Computed values

formula & space group & system & theory & result \\
\hline
MgZn2Se3 & Imm2 & +4.5% uniaxial strain along [001], other dimensions held & PET-OMat-S (machine-learned potential) & E(ε) − E(0) 10.83 meV atom⁻¹; uniaxial stress σ (positive in tension) 3.067 GPa \\
Ti₂P₄Se & P-6m2 & - & PET-MAD-S 1.6 (machine-learned potential) & enthalpy of formation -0.14 eV/atom \\